Simulation summary

crystal, space group, system, theory, remark, result
BaPt5In2, Pnma, -, r2SCAN, -, heat of formation -0.6 eV atom⁻¹
VPd5S, P4/mmm, -, r2SCAN, -, volume per atom 15 Å3/atom
Cu2TiSe3, P2_1/m, -, "the learned potential PET-MAD, at its own relaxed structure and not DFT's", -, "V_0 (MLIP-relaxed structure) 20.24 Å3/atom; E_f (MLIP energies, MLIP-relaxed geometries) -0.724 eV atom⁻¹; MLIP energy above competing phases (MLIP-relaxed structures) 49 meV per atom"
Sr5C2Te, Cmmm, -, r2SCAN, -, theoretical density 3.91 g/cm^3; energy relative to competing phases 471 meV per atom; crystal binding energy relative to isolated atoms 3.42 eV atom⁻¹; density of states at the Fermi energy 0.34 per eV per atom
ScSi, Cmcm, -, r2SCAN, -, volume per atom 19 Å3/atom
LiAgSn2F10·2H2O, P1, (011) slab, r2SCAN, perhaps lowered by a distortion, γ_surf 0.3 J/m2
SrNi5Si2P, Cmcm, -, r2SCAN, -, volume per atom 14 Å3/atom
CuGa2, Fm-3m, -, r2SCAN, -, shear elastic modulus 35 GPa; Young's modulus 93.2 GPa
Sc7Ni3P3S5, Pm, -, r2SCAN, -, magnetic moment per atom 0.0 Bohr magnetons per atom
LiCu2FeAl2O6, R-3m, -, r2SCAN+U, -, heat of formation -2.2 eV atom⁻¹
antiperovskite Mg3AsN, Pm-3m, -, HSE06, -, calculated smallest direct gap 2.31 eV; calculated band-gap energy (incl. SOC) 2.23 eV
MoNi4P, C2/m, -, r2SCAN, -, volume per atom 11 Å3/atom